Within MACE-MPA-0 (machine-learned potential), a two-dimensional (2D) nanosheet of Cu₄SO₃ (remark: doubtful: the cell and its end members may not have kept one structure) is found to have an energy of mixing from CuO and CuS as such sheets of 89.96 meV/atom.